At the hybrid DFT (HSE06) level, HfCu2Zn [P4/mmm] (in the TiCu2Zn lattice) shows a calculated electronic band gap of 0.00 eV.
According to DFT (r2SCAN), Fe5Pb [P4/mmm] (ferromagnetic (110) planes stacked antiferromagnetically) has a density of electronic states g(E) within roughly 0.4 eV on either side of the Fermi level of 0.939 states/eV per atom, a largest local spin magnetic moment μ_spin of 2.886 μ_B and a total energy with respect to the ferromagnetically initialised solution of 306.3 meV per Fe atom.
At the DFT (PBEsol) level, Ca2HgSn [Fm-3m] shows a cell volume per atom of 26.9 Å3/atom.
According to SevenNet-0 (machine-learned potential), Zr4HfSiN2 [P-6m2] has a bulk modulus B of 128 GPa.
At the hybrid DFT (HSE06) level, Hg2Zn5S5Se2 [R3m] ((0001) in-plane biaxial strain of +0.8%) shows an a of 4.015 angstrom, a c lattice constant of 68.39 angstrom, a density of 5.458 g/cc, a mean nearest-neighbour (NN) spacing of 2.397 angstrom, a shortest S nearest-neighbour distance of 2.339 angstrom and a longest S bond length in the first coordination shell of 2.541 angstrom.
At the DFT-LDA level, TaNb5Ir2 [P-4m2] shows a density of electronic states g(E) within roughly 0.2 eV on either side of the Fermi level of 0.653 states/eV per atom.
According to PET-OMat-S+D3(BJ) (machine-learned potential), CaGa2SSe3 [P1] has an E_f of -1.01 eV per atom.
According to DFT (r2SCAN), InAl7As7Bi [Cm] has an E_f of -0.51 eV per atom.
At the DFT (PBEsol) level, CrFe5Ni [R3m] shows an a of 2.438 angstrom, a c lattice constant of 42.22 angstrom, a density of 8.936 g/cc and a mean nearest-neighbour (NN) spacing of 2.425 angstrom.
According to HSE06+D3, As2S2Se [R3m] ((0001) in-plane biaxial strain of +1%) has a perpendicular strain ε⊥ along the (0001) normal of -0.796 %.
At the SG4 level, Nb5C4N [R-3m] (pressure: 2.5 GPa) shows a density of electronic states g(E) within roughly 0.2 eV on either side of the Fermi level of 0.369 states/eV per atom.
At the DFT-LDA level, B8 MgTe (uniaxial strain ∥ [1-100]: -0.5%) shows an orientationally averaged effective hole mass (harmonic average) of 0.282 m_0, an elastic strain energy of 0.135 meV/atom and a uniaxial stress σ (positive in tension) of -0.311 GPa.
At the PET-OMat-S+D3(BJ) (machine-learned potential) level, ZrSiS [P4/nmm] (-3% biaxial strain parallel to (110), zero out-of-plane strain) shows an elastic strain energy of 35.19 meV/atom and an average in-plane stress (σxx + σyy)/2 (tensile > 0) of -12.44 GPa.
At the DFT (r2SCAN) level, A15 V3Si (uniaxial strain ∥ [110]: +1%) shows a density of electronic states g(E) within roughly 0.2 eV on either side of the Fermi level of 1.405 states/eV per atom, an elastic strain energy of 0.132 meV/atom and a uniaxial stress σ (positive in tension) of 1.562 GPa.
At the PET-MAD-S 1.6 (machine-learned potential) level, CuGa2PS2 [I-4m2] shows an E_f of -0.65 eV per atom.
According to DFT (PBEsol), Mo5V3 [Cmmm] has an E_f of -0.12 eV per atom.
At the HSE03+SOC level, SnSTe [P21/m] (remark: doubtful: it includes the strain energy of another functional's geometry) shows an energy per atom referenced to the P2/m structure of 11.27 meV/atom.
At the rVV10 level, C4N5Se3 [P-1] (in the C4N5S3 lattice) shows a density of electronic states g(E) within roughly 0.4 eV on either side of the Fermi level of 0.176 states/eV per atom.
According to DFT-LDA, AuSnSb [P4/nmm] (remark: doubtful: it includes the strain energy of another functional's geometry) has an energy relative to the F-43m ordering of 6.612 meV/atom.
According to PET-OMat-S (machine-learned potential), MgCdSe2 [Amm2] ((100) in-plane biaxial strain of +1%) has an elastic strain energy of 0.639 meV/atom and an average in-plane stress (σxx + σyy)/2 (tensile > 0) of 0.336 GPa.
According to SevenNet-l3i5 (machine-learned potential), Nb7Pt [R-3m] has a frequency of the lowest Γ-point optical mode (negative values denote imaginary frequencies) of 49.76 cm⁻¹.
At the MACE-MPA-0 (machine-learned potential) level, RbCoO6Cl [P312] (remark: without LO-TO splitting) shows a highest Γ-point phonon frequency of 643 cm⁻¹.
At the MACE-MPA-0 (machine-learned potential) level, MgZn2SSe2 [Imm2] shows an E_f of -0.93 eV per atom.
At the DFT (PBEsol) level, NbMn2Ga [Fm-3m] (ferromagnetic (110) planes stacked antiferromagnetically) shows a net spin moment of 0.00 μ_B/atom.
According to DFT (PBEsol), CrRh2Sn [I4/mmm] has an a of 4.032 angstrom, a c lattice constant of 7.244 angstrom, a density of 10.62 g/cc and a mean nearest-neighbour (NN) spacing of 2.710 angstrom. In the lab, it shows a = 4.093, c = 7.291 Å (tetragonally distorted Heusler).
At the PBEsol+DMFT level, Ti2GaSi [P63/mmc] shows a maximum dynamically screened moment of a d shell in the paramagnetic state of 0.093 μ_B, a maximum instantaneous local moment of a d shell of 1.614 μ_B and a mass enhancement factor of 1.149.
According to r2SCAN+rVV10, Sb4SSeTe4 [R3m] (remark: doubtful: the gap is so narrow that the bands may be crossed or inverted) has a calculated electronic band gap of 0.13 eV.
At the r2SCAN+D3(BJ)-ATM level, CaMg5GaSn [C2/c] shows an E_f of -0.23 eV per atom.
At the MACE-MPA-0 (machine-learned potential) level, NiCo6Pt [P-6m2] shows an E_f of -0.03 eV per atom.
At the mBEEF level, TaP [I41md] shows an E_f of -0.88 eV per atom.
According to hybrid DFT (HSE06), CsRb2MnO4 [I-42m] has an E_f of -1.53 eV per atom.
According to DFT (PBEsol), CsInVCl6 [P312] (90-degree spiral spin configuration) has a mean nearest-neighbour (NN) spacing of 2.552 angstrom.